With r2SCAN on HSE06 geometries, we obtain for a defect pair of a niobium dopant on a zirconium site and a carbon dopant on an oxygen site (NbZr–CO) in monoclinic ZrO2 (charge -2, spin 1/2, on the O site with 4 Zr at a mean 2.21 Å, about C1 symmetry, nucleus: O with 3 Zr at 2.14 to 2.25 Å and 1 Nb at 2.20 Å, 2.2 Å from the atom with the most spin) a ¹⁷O nuclear quadrupole coupling e²Qq/h of -1.11 MHz and a ∫(ρ↑ − ρ↓) dV over the atom's Voronoi cell of 0.035 electrons. Calculations on a nickel dopant on an indium site (NiIn) in cubic InP (F-43m) (charge -1, 2 unpaired electrons, no free-carrier scattering, 1e20 defects/cm³) with r2SCAN + T-matrix and Boltzmann transport (remark: this method missed its lab check on dopants that give free carriers; the defect's scattering is probably a little low; leaves out scattering by the defect's spin or reorientation) yield a reduction in lattice thermal conductivity at 300 K of 73 % and an additional thermal resistivity at 300 K of 42 m K/kW. With ωB97M-V/SMD//B3LYP-D4, we obtain for H3PO4-induced splitting of Si(OSiH3)F2-OSiH3 (SiO2 model cluster) at its Si–O bond under aqueous conditions (3 further explicit waters, etchant at 1 mol/L, associative path) (remark: this method missed its lab check) a G(first intermediate, adduct) − G(separated reactants) at 25 °C of 28.3 kJ/mol, a Gibbs energy ΔG of transition state 2 (transfer of hydrogen) relative to the infinitely separated reactants at 25 °C of 50.8 kJ/mol and a relative free energy ΔG of the adduct INT3 at 25 °C with the separated reactants as reference of 55.1 kJ/mol. With r2SCAN+rVV10, we obtain for the etch step (*NH)(*O)SiF2 + HF(g) + H2O(g) → (*NH)SiF3 + *OH + H2O(g) (HF breaking the Si-O back bond, with H2O as the proton's relay; once the site has reacted with 1 HF) on NH2/OH/NH-terminated a-Si2N2O (1.7, 3.4 and 3.4 groups/nm², respectively) (at the Si that starts bonded to F at 1.58, F at 1.60, O at 1.62 and N at 1.68 Å, whose 1.62 Å bond breaks, 1.18 nm² cell) (remark: its edge-sharing tetrahedra may be unusually reactive; one patch of a glass that a learned potential made; one site of one small amorphous model; the surface is metastable, as it has a lower form) an equilibrium length of the product's new Si-F bond of 1.62 Å and an equilibrium length of the product's new O-H bond of 0.99 Å. Calculations on a defect pair of the oxygen self-interstitial and a zirconium dopant on a hafnium site (O_i–Zr_Hf) in ferroelectric orthorhombic HfO2 (charge -1, spin 1/2, about C1 symmetry, nucleus: Zr with 8 O at 2.05 to 2.32 Å, part of the defect, 4.3 Å from the atom with the most spin) with PBEsol on HSE06 geometries (remark: this charge is never the stable one; the electron may be partly the host's own; the isotropic part lacks core polarization) yield a Zr-91 spin-dipolar hyperfine constant A_dip (A∥ = A_iso + 2A_dip) of -5.11 MHz. With r2SCAN + Landauer transport, we obtain for B at the Σ3 (112) symmetric tilt boundary with a [1-10] tilt axis in fcc copper (interstitial, 1.6 solute atoms per nm²) (remark: this method missed its lab check on pure metals' clean boundaries; may not be converged) a change in specific resistance relative to the clean grain boundary of 0.117 fΩ m², an AR of 0.222 fΩ m², an electron reflection coefficient R (mean) of 20.0 % and an area-normalised Landauer conductance, G/A of 0.9014 ×10¹⁵ S/m². Calculations on an O atom (bonded to 4 Zn; 4.00 Å from the defect) at an O vacancy (charge +2; the missing O was bonded to 4 Zn; nearest metals Zn at 1.5 Å, Zn at 1.9 Å, Zn at 2.8 Å, Zn at 2.9 Å and Zn at 3.0 Å) in amorphous In-Zn mixed oxide with a molar In-to-Zn ratio of 1:3 with LAK on r2SCAN geometries (remark: such values missed their lab check; a learned potential made the glass; includes a lasting rearrangement of the glass) yield a ¹⁷O NMR quadrupolar coupling parameter C_Q of -2.86 MHz. Calculations on an O atom (bonded to 2 Ga and 2 Zn at 1.89 to 2.05 Å) in amorphous Ga-Zn oxide (Ga:Zn = 2:1) (defect-free, quenched sample 8) with r2SCAN with semicore states (remark: such values missed their lab check; a learned potential made the glass) yield a ¹⁷O NMR quadrupolar coupling parameter C_Q of -2.84 MHz. Calculations on an In atom (bonded to 5 O; 3.78 Å from the defect) at interstitial H (charge -1; as H on metal; nearest metals In at 1.8 Å, In at 2.0 Å, Ga at 3.1 Å, Ga at 3.5 Å and Ga at 3.7 Å) in amorphous In-Ga oxide (In:Ga = 1:1) with HSE06 on r2SCAN geometries (remark: such values missed their lab check, which had only other elements; a learned potential made the glass; usually not the lowest form at this charge) yield a ¹¹⁵In NQCC (C_Q) of -141 MHz. Calculations on SnAu (P63/mmc) (NiAs-type structure, in shear on (10-10) along [-12-10], other stresses relaxed) with r²SCAN yield a bond distance r_Au–Sn (bond with the largest elongation, shear strain 17.5%) of 2.918 Å, a bond distance r_Au–Sn (bond with the largest elongation, shear strain 21%) of 2.939 Å, a bond distance r_Au–Sn (bond with the largest elongation, shear strain 24.5%) of 2.969 Å and a bond distance r_Au–Sn (bond with the largest elongation, shear strain 28%) of 3.002 Å. With r2SCAN+rVV10, we obtain for a shorted MFM stack of RuAl(110)/o-HfO2(001) (Pca21)/RuAl(110) (8 cation planes thick, CsCl-type RuAl strained to fit the film, abrupt single-domain model, polarization counted from cubic fluorite, polarized from bottom to top, with one O moved from the film's outermost layer into the electrode at the bottom interface, one per 79 Å², neutral cell, planes counted from the interface that the polarization points away from) (remark: not checked against measurements) a PDOS of cation plane 7 at the Fermi level of 0.0061 per eV per cation and a PDOS of cation plane 8 at the Fermi level of 0.13 per eV per cation. Calculations on the aqueous oxidation of the Ge-Si bond of GeH2(SiH3)-SiH3 (a cluster model of SiGe) by Br2 (3 further explicit waters, etchant at 1 mol/L, one-step oxidation) with r2SCAN-D4/SMD//B3LYP-D4 (remark: this method missed its lab check; the change with temperature is unreliable; ωB97M-V's barriers for Ge and SiGe are far above those from measured etch rates) yield a log10 of the per-bond transition state theory rate in s⁻¹ at 80 °C in 1 M etchant of 1.2. With r2SCAN ΔSCF on r2SCAN+rVV10 geometries, we obtain for an F atom (in F5W; bonded to W; F-W 1.90 Å; one of 4 alike) of the adsorbed product of the step WF6 → WF5* + F* on bare InAs(110) (coverage 0.64 per nm²) (remark: not checked against measurements; the product may have lower forms; less sure, as electrons probably drifted into a level that the hole pulls down) an E_B(F 1s) − E_B(F 1s, F bonded to W in WF6 gas) of -3.41 eV and a final-state relaxation contribution to the F 1s chemical shift from fluorine bonded to tungsten in the free WF6 molecule of -2.50 eV. With r2SCAN+rVV10, we obtain for perovskite BaTiO3 with 1 Bi for Ba and 1 Na for Ba in 8 formula units (lowest arrangement found, stress-free, space group Cm, pseudocubic axes a ≤ b ≤ c) (remark: not checked against measurements; functionals give different space groups; includes local shifts around the defects) an average a-axis polar displacement of titanium atoms of 0.009 Å, a polar displacement parallel to b averaged over titanium sites of 0.009 Å and an avg. Ti polar shift ∥ c of 0.226 Å. Calculations on a defect pair of a scandium dopant on a hafnium site and a fluorine dopant on an oxygen site (ScHf–FO) in ordered Hf0.5Zr0.5O2 (Pc) (polar orthorhombic phase, Hf and Zr in alternate (001) planes, charge -1, spin 1/2, on the O site with 2 Hf and 1 Zr at a mean 2.11 Å, about C1 symmetry, nucleus: Zr with 7 O at 2.02 to 2.30 Å, 3.52 Å from the atom with the most spin) with r2SCAN on HSE06 geometries yield a ∫(ρ↑ − ρ↓) dV over the atom's Voronoi cell of 0.007 electrons. Calculations on the reaction O-AlMe(OH)* + H2O → O-Al(OH)2* + CH4 (co-reactant's ligand exchange; following O-H* + AlMe3 → O-AlMe2* + CH4 and then O-AlMe2* + H2O → O-AlMe(OH)* + CH4; the grafted Al is bonded to one O and one OH of the surface) on α-cristobalite SiO2(101) with 4.9 single silanols per nm² (1.63 nm² cell) with r2SCAN+rVV10 yield a post-reaction HOMO level of the slab relative to E_vac (any gaseous by-product removed) of -7.56 eV, a slab LUMO energy relative to vacuum after the reaction step (any gaseous product removed) of -1.40 eV and a reaction-induced change in the cell's outward surface dipole, with any gaseous byproduct removed, relative to the surface before the step of 0.20 e Å.